| formula | system | functional | remark | result |
|---|---|---|---|---|
| the reaction CHCCCH* → CHCCC* + H* on Ru(10-15) | - | harmonic transition-state theory on optB88-vdW//rev-vdW-DF2 | the same calculation in rev-vdW-DF2 missed its lab check on barriers | log10 of the forward rate constant in s⁻¹ (200 °C) 5.6; log10 of the forward rate constant in s⁻¹ (300 °C) 7.0; log10 of the forward rate constant in s⁻¹ (400 °C) 8.0; log10 of the backward rate constant in s⁻¹ (300 °C, per site at unit coverages) 5.9; log10 of the reaction probability per collision from the gas (300 °C) 0.0 |
| elementary step Ir(CH₂CHCH₂)(CO)₃* + O* → Ir(CH₂CHCH₂)(CO)₂* + CO₂* on Ir(111) | - | harmonic transition-state theory on optB88-vdW//rev-vdW-DF2 | the same calculation in rev-vdW-DF2 missed its lab check on barriers; a bond is so stretched that an adsorbate may be little more than its pieces; a ligand is bound by another atom than usual; a lower path, on which other bonds change too, may exist; only an estimate, as no saddle converged; further bonds break past the saddle | log10 of the forward rate constant in s⁻¹ (200 °C, per site at unit coverages) 1.2; log10 of the forward rate constant in s⁻¹ (300 °C, per site at unit coverages) 3.2; log10 of the forward rate constant in s⁻¹ (400 °C, per site at unit coverages) 4.6 |
| CH₃NC* → CH₂NC* + H* on Mo(110) | - | harmonic transition-state theory on RPBE//rev-vdW-DF2 | - | log10 of the forward rate constant in s⁻¹ (200 °C) 2.8; log10 of the forward rate constant in s⁻¹ (300 °C) 4.5; log10 of the forward rate constant in s⁻¹ (400 °C) 5.7; log10 of the backward rate constant in s⁻¹ (300 °C, per site at unit coverages) 5.6 |
| the reaction SiHN(CH3)2* → SiN(CH3)2* + H* on Ru/Si-terminated CsCl-type RuSi(110) | - | harmonic transition-state theory on RPBE//rev-vdW-DF2 | - | log10 of the forward rate constant in s⁻¹ (200 °C) 13.0; log10 of the forward rate constant in s⁻¹ (300 °C) 13.1; log10 of the forward rate constant in s⁻¹ (400 °C) 13.1; log10 of the backward rate constant in s⁻¹ (300 °C, per site at unit coverages) 8.9 |
| the reaction SiH4* → SiH3* + H* on Si-terminated C54-TiSi2(111) precovered with 4.4 CH3CH(CH3)O per nm² | 1.36 nm² cell | harmonic transition-state theory on RPBE//rev-vdW-DF2 | the surface itself rearranges; the layer rearranges into a lower form than its reference; an adsorbed state may be short-lived; it may split as it lands; the layer has a lower arrangement that the search missed; counts from the reactant's rearranged layer; the top may be too high, as its layer is in a higher form than the reactant's; the search may have missed a lower arrangement of the layer | log10 of the forward rate constant in s⁻¹ (200 °C) -5.4; log10 of the forward rate constant in s⁻¹ (300 °C) -2.8; log10 of the forward rate constant in s⁻¹ (400 °C) -0.9 |
| splitting of Ti(NH)I* into TiI* + NH* on the mixed nitrogen/titanium-terminated TiN(100) surface | - | harmonic transition-state theory on r2SCAN+rVV10//rev-vdW-DF2 | the same calculation in rev-vdW-DF2 missed its lab check on barriers | log10 of the forward rate constant in s⁻¹ (200 °C) -15.2; log10 of the forward rate constant in s⁻¹ (300 °C) -10.3; log10 of the forward rate constant in s⁻¹ (400 °C) -6.9; log10 of the backward rate constant in s⁻¹ (300 °C, per site at unit coverages) 10.1 |
| bond scission of adsorbed SiClN(CH₃)₂ that gives N(CH₃)₂* and SiCl* on Si-terminated MoSi₂(112) with the tetragonal crystal structure | - | harmonic transition-state theory on r2SCAN+rVV10//rev-vdW-DF2 | the same calculation in rev-vdW-DF2 missed its lab check on barriers | log10 of the forward rate constant in s⁻¹ (200 °C) 11.0; log10 of the forward rate constant in s⁻¹ (300 °C) 11.3; log10 of the forward rate constant in s⁻¹ (400 °C) 11.6 |
| CF₃* → CF₂* + F* on Rh(111) | - | harmonic transition-state theory on rev-vdW-DF2 | this method missed its lab check on barriers | log10 of the forward rate constant in s⁻¹ (200 °C) 9.2; log10 of the forward rate constant in s⁻¹ (300 °C) 9.8; log10 of the forward rate constant in s⁻¹ (400 °C) 10.3; log10 of the backward rate constant in s⁻¹ (300 °C, per site at unit coverages) 8.6 |
| dissociation of cyclic CH(SiI)CHCHCHCH* into (Cp)* + SiI* on Si-terminated Mo₃Si(110) | - | harmonic transition-state theory on r2SCAN+rVV10//rev-vdW-DF2 | the same calculation in rev-vdW-DF2 missed its lab check on barriers; the barrier may be far too high, as the path may not begin at the reactant's lowest pose; no saddle was found on the path | log10 of the forward rate constant in s⁻¹ (200 °C) 6.6; log10 of the forward rate constant in s⁻¹ (300 °C) 7.9; log10 of the forward rate constant in s⁻¹ (400 °C) 8.8; log10 of the backward rate constant in s⁻¹ (300 °C, per site at unit coverages) 7.3 |
| the reaction chain-C6* → 2 CCC* on Si-terminated CoSi2(111) | chain-C6: a chain of bare carbon atoms | harmonic transition-state theory on RPBE//rev-vdW-DF2 | the surface itself rearranges; a much lower path may exist | log10 of the forward rate constant in s⁻¹ (200 °C) -7.9; log10 of the forward rate constant in s⁻¹ (300 °C) -4.1; log10 of the forward rate constant in s⁻¹ (400 °C) -1.3; log10 of the backward rate constant in s⁻¹ (300 °C, per site at unit coverages) 5.4 |
| SiC* dissociation to C* and Si* on the Al/Rh termination of RhAl(110) | - | harmonic transition-state theory on optB88-vdW//rev-vdW-DF2 | the same calculation in rev-vdW-DF2 missed its lab check on barriers; the saddle has no imaginary mode on a rigid slab | log10 of the forward rate constant in s⁻¹ (200 °C) 4.6; log10 of the forward rate constant in s⁻¹ (300 °C) 6.0; log10 of the forward rate constant in s⁻¹ (400 °C) 7.1; log10 of the backward rate constant in s⁻¹ (300 °C, per site at unit coverages) 9.2 |
| C₂H₅* → CH₃* + CH₂* step on the Si-terminated PtSi(011) surface, indexed with b < a < c | - | harmonic transition-state theory on optB88-vdW//rev-vdW-DF2 | the same calculation in rev-vdW-DF2 missed its lab check on barriers | log10 of the forward rate constant in s⁻¹ (200 °C) -14.3; log10 of the forward rate constant in s⁻¹ (300 °C) -9.6; log10 of the forward rate constant in s⁻¹ (400 °C) -6.2; log10 of the backward rate constant in s⁻¹ (300 °C, per site at unit coverages) -7.0 |
| the reaction CH3N* → CH2N* + H* on Si-terminated HfSi(210) (axes b < c < a) | - | harmonic transition-state theory on rev-vdW-DF2 | this method missed its lab check on barriers | log10 of the forward rate constant in s⁻¹ (200 °C) 4.2; log10 of the forward rate constant in s⁻¹ (300 °C) 5.7; log10 of the forward rate constant in s⁻¹ (400 °C) 6.7; log10 of the backward rate constant in s⁻¹ (300 °C, per site at unit coverages) 10.0 |
| Cl atom transfer from adsorbed SiBrCl₂ to the Si-terminated (112) surface of tetragonal WSi₂, leaving SiBrCl* | - | harmonic transition-state theory on RPBE//rev-vdW-DF2 | - | log10 of the forward rate constant in s⁻¹ (200 °C) 6.7; log10 of the forward rate constant in s⁻¹ (300 °C) 7.7; log10 of the forward rate constant in s⁻¹ (400 °C) 8.4; log10 of the backward rate constant in s⁻¹ (300 °C, per site at unit coverages) 5.6 |
| surface reaction SiIN(C(CH₃)(NCH₃))(CH₃)(ads) → SiN(C(CH₃)(NCH₃))(CH₃)(ads) + I(ads) on RhSi(011) (MnP structure, Si termination, b < a < c) | - | harmonic transition-state theory on rev-vdW-DF2 | this method missed its lab check on barriers | log10 of the forward rate constant in s⁻¹ (200 °C) 10.2; log10 of the forward rate constant in s⁻¹ (300 °C) 10.7; log10 of the forward rate constant in s⁻¹ (400 °C) 11.1; log10 of the backward rate constant in s⁻¹ (300 °C, per site at unit coverages) 9.6 |
| the reaction Ru(C6H6)(chd)* → Ru(chd)* + C6H6* on Al-terminated RuAl(100) | chd: 1,3-cyclohexadiene | harmonic transition-state theory on optB88-vdW//rev-vdW-DF2 | the same calculation in rev-vdW-DF2 missed its lab check on barriers; only an estimate, as no saddle converged | log10 of the forward rate constant in s⁻¹ (200 °C) -2.1; log10 of the forward rate constant in s⁻¹ (300 °C) 0.5; log10 of the forward rate constant in s⁻¹ (400 °C) 2.3; log10 of the backward rate constant in s⁻¹ (300 °C, per site at unit coverages) -21.4; log10 of the reaction probability per collision from the gas (300 °C) -10.6 |